Simulation summary

Within DD-RSH-CAM, a H substitutional on P in ordered InAs0.25P0.75 in P-43m, No. 215 (ordered phase of the alloy) is found to have a d_min(H–In), q = 0 of 1.98 Å and an off-centre displacement of the H atom at charge 0 of 1.33 Å.
Interstitial H in γ-InSe was studied in DD-RSH-CAM, where its d_min(H–In), q = +1 equals 1.85 Å.